the transition state of the gas-phase protolysis Cu(acac)2 + HN(CH3)2 → Cu(N(CH3)2)(acac) + Hacac, doublet path; Hacac: acetylacetone (enol), acac: acetylacetonate
functional: ωB97X-D3(BJ)
r(Cu–O) for the bond being broken: 2.36 angstrom
Cu-O Mayer bond order (breaking bond): 0.11
r(H–N) for the bond being broken: 2.14 angstrom
H-N Mayer bond order (breaking bond): 0.05
d(Cu–N) of the forming bond: 1.84 angstrom
Mayer bond order of the developing copper–nitrogen bond: 0.90